DFT results

Pt2CuAl (Fm-3m), compare: structure
functional: BEEF-vdW against the same structure
E − E_ref in BEEF-vdW (ref: lower-energy structure in the trial report): 43 meV/atom